First-principles data

According to r2SCAN meta-GGA, K2NbO3(OH) in Cm has a cell volume per atom of 13.5 Å³/atom.